At the HSE06 at r²SCAN's lattice level, B_Ga-N_i in wurtzite gallium nitride (charge +1, Cs symmetry) shows a N-N bond distance at the defect site of 1.261 angstrom and a mean B–N distance (defect B to 4 N neighbours) of 1.619 angstrom.
At the RPBE at r²SCAN's lattice level, the N_i defect in wurtzite aluminum nitride (charge +3, Cs symmetry) shows a N-N bond distance at the defect site of 1.147 angstrom.